r2SCAN run on tetragonal Y3PN5 in #140 finished: P-site Vzz = -1.40 ×10²¹ V/m², electric field gradient asymmetry η at the phosphorus nucleus = 0.00